Calculated properties

SrCaPCl (space group P3m1) was studied in r2SCAN+rVV10, where its average volume of strontium atoms by Bader partitioning equals 19.9 Å3, its average volume of calcium atoms by Bader partitioning equals 16.3 Å3, its average volume of phosphorus atoms by Bader partitioning equals 46.4 Å3 and its average volume of chlorine atoms by Bader partitioning equals 40.1 Å3.
Bi6TcO12 (space group P-1) was studied in r2SCAN shifted to the HSE06 gap, where its theoretical absorption onset energy minus bandgap equals 0.19 eV, its direct absorption onset at α = 10 μm⁻¹ equals 2.37 eV, its α at 589 nm (direct transitions only) equals 1.9 per μm and its ideal solar cell efficiency η (thickness L = 0.5 μm, direct absorption) equals 21.7 %.
TlBS3 (space group P21/c) was studied in r2SCAN + spin-orbit coupling, where its SOC-induced valence-band spin splitting equals 0.00 meV, its valence-band spin-splitting coefficient α equals 0.00 eV Å, its conduction-band spin splitting Δc equals 0.00 meV and its conduction band spin splitting parameter αc equals 0.00 eV Å.
HfSnS4 (space group P2/m) was studied in r2SCAN + spin-orbit coupling, where its SOC-induced valence-band spin splitting equals 0.00 meV, its valence-band spin-splitting coefficient α equals 0.00 eV Å, its conduction-band spin splitting Δc equals 0.00 meV and its conduction band spin splitting parameter αc equals 0.00 eV Å.
NaBi2Cl7 (space group P-1) was studied in r2SCAN+rVV10, where its cell volume per atom equals 27.6 Å3/atom.
Ca2PdZn3 (space group R-3m) was studied in r2SCAN, where its average volume of calcium atoms by Bader partitioning equals 14.2 Å3, its average volume of palladium atoms by Bader partitioning equals 25.4 Å3 and its average volume of zinc atoms by Bader partitioning equals 20.4 Å3.
NaGaSiS4 (space group Cmcm) was studied in r2SCAN, where its convex hull distance ΔE_hull equals 40 meV per atom, its cohesive energy per atom equals 3.88 eV atom⁻¹ and its mass density equals 2.65 g/cc.
Within r2SCAN, Sr2ZnUO6 (space group P21/c) is found to have a mean Bader charge on strontium atoms of 1.63 e, a mean Bader charge on zinc atoms of 1.39 e, a mean Bader charge on uranium atoms of 2.88 e and a mean Bader charge on oxygen atoms of -1.26 e.
Within r2SCAN+rVV10, TlPbSCl (space group P3m1) is found to have a cell volume per atom of 29.1 Å3/atom.
Cs2MnSnO4 (space group I-4) was studied in HSE06, where its theoretical lowest direct bandgap equals 2.62 eV and its theoretical SOC-corrected band gap equals 2.62 eV.
Ni2Ir (space group I4/mmm) was studied in r2SCAN, where its ε2^inter(3 eV) equals 15 and its ε2^inter(5 eV) equals 5.9.
Recoil-free γ-ray resonance absorption by tin-119 in La4SnSbS2 (space group P2/m) was studied in r2SCAN+rVV10, where its chemical isomer shift of tin relative to SnO2 or CaSnO3 equals 2.01 mm/s and its electric quadrupole splitting at the tin nucleus equals 0.02 mm/s.
YAlTe2 (space group Pm) was studied in r2SCAN+rVV10, where its E_form equals -1.08 eV atom⁻¹.
gallium sesquioxide (space group P63/mmc) was studied in HSE06, where its theoretical lowest direct bandgap equals 3.94 eV and its theoretical SOC-corrected band gap equals 3.94 eV. Experiment gives Ga2O3 (C2/m) a band gap of 4.8 eV (approximate). Experiment gives Ga2O3 (β, C2/m) a smallest direct gap of 4.9 eV (ARPES).
RbKPoSe4 (space group Cm) was studied in r2SCAN+rVV10, where its energy spacing of the two uppermost valence bands equals 0.65 eV.
Rb2Na2ThTe4 (space group C2/m) was studied in r2SCAN+rVV10, where its cell volume per atom equals 37.1 Å3/atom.